r2SCAN gives an O atom (neighbours Ga at 1.77 Å (which has 4 O), Ga at 1.79 Å (4 O); 2.46 Å from the defect) at an O vacancy (charge 0; the missing O was bonded to 1 In, 2 Ga and 1 Zn; nearest metals Ga at 1.6 Å, In at 2.1 Å, Ga at 2.2 Å, Zn at 2.5 Å and Ga at 2.9 Å) in low-density amorphous InGaZnO4 (4.75 g/cm³) (remark: such values missed their lab check; a learned potential made the glass) an electric quadrupole coupling constant C_Q of the O-17 nucleus of -5.67 MHz and a quadrupolar asymmetry parameter η_Q of 0.37.